Calculated properties

ThSn2O4 (space group I4/mmm, tetragonal)
functional: r2SCAN+rVV10
net magnetization: 0.0 μB/atom

La2Ru2Al3 (space group I213)
functional: DFT-r2SCAN
net magnetization: 0.0 μB/atom

LaPtP (space group I41md, tetragonal)
functional: r2SCAN+rVV10
net magnetization: 0.0 μB/atom

AuZr5N3 (space group P4/mmm, tetragonal)
functional: DFT-r2SCAN
net magnetization: 0.0 μB/atom

Bi2CoAlO6 (space group R3, rhombohedral)
functional: r2SCAN+U
net magnetization: 0.0 μB/atom

Tl2TiF6 (space group P-3m1)
functional: PBE0
net magnetization: 0.0 μB/atom

YTiRh (space group P4/nmm, tetragonal)
functional: DFT-r2SCAN
net magnetization: 0.0 μB/atom

Li2ZrTe3 (space group C2/m)
functional: BEEF-vdW
net magnetization: 0.0 μB/atom

ZrIn2 (space group I41/amd)
functional: DFT-r2SCAN
net magnetization: 0.0 μB/atom

BaLa4Cu5O15 (space group P4/m, tetragonal)
functional: DFT-r2SCAN
net magnetization: 0.0 μB/atom

K4Li2BiSb (space group Pmma, orthorhombic)
functional: HSE06+D3
net magnetization: 0.0 μB/atom

Pb3O2I2 (space group C2/m, monoclinic)
functional: r2SCAN+rVV10
net magnetization: 0.0 μB/atom

Au2Al (space group Fm-3m, cubic)
functional: r2SCAN+rVV10
net magnetization: 0.0 μB/atom

NbReO6 (space group C2, monoclinic)
functional: r2SCAN+rVV10
net magnetization: 0.0 μB/atom

CsCl-type IrGa (space group Pm-3m, cubic)
functional: DFT-r2SCAN
net magnetization: 0.0 μB/atom

Nb5Te4 (space group I4/m, tetragonal)
functional: DFT-r2SCAN
net magnetization: 0.0 μB/atom